Computed values

- Si, substitutional vanadium dopant, charge -1, spin 1, about Td symmetry, nucleus: Si with 3 Si at 2.34 Å and 1 V at 2.45 Å, 2.45 Å from the atom with the most spin, mean of 4 alike: DD-PBE0 on HSE06 geometries (remark: the isotropic part lacks core polarization) ²⁹Si isotropic hyperfine coupling constant 42.3 MHz, anisotropic ²⁹Si hyperfine constant b (A∥ = a + 2b) 2.25 MHz
- 4H-SiC, interstitial F complexed with a Si vacancy defect, 4H polytype, charge -1, spin 1, on the hexagonal site of Si, about Cs symmetry, nucleus: Si with 4 C at 1.81 to 1.90 Å, 1.81 Å from the atom with the most spin, mean of 2 alike: r²SCAN on HSE06 geometries (remark: the isotropic part lacks core polarization) ²⁹Si isotropic hyperfine coupling constant 12.8 MHz, anisotropic ²⁹Si hyperfine constant b (A∥ = a + 2b) 0.22 MHz
- beta-Si3N4 in #176, silicon–nitrogen divacancy, charge 0, spin 1/2, on the N site with 3 Si at a mean 1.73 Å, about Cs symmetry, nucleus: Si with 4 N at 1.62 to 1.78 Å, 3.39 Å from the atom with the most spin, mean of 2 alike: PBEsol on HSE06 geometries (remark: the isotropic part lacks core polarization) ²⁹Si isotropic hyperfine coupling constant 5.21 MHz, anisotropic ²⁹Si hyperfine constant b (A∥ = a + 2b) -0.44 MHz
- α-quartz SiO2 in #154, C on the O site complexed with C on the O site, charge +1, spin 1/2, about C1 symmetry, nucleus: Si with 2 O at 1.57 Å and 2 C at 1.82 to 1.87 Å, 1.87 Å from the atom with the most spin: r²SCAN on HSE06 geometries (remark: this charge is never the stable one; the isotropic part lacks core polarization) ²⁹Si isotropic hyperfine coupling constant -10.8 MHz, anisotropic ²⁹Si hyperfine constant b (A∥ = a + 2b) -35.8 MHz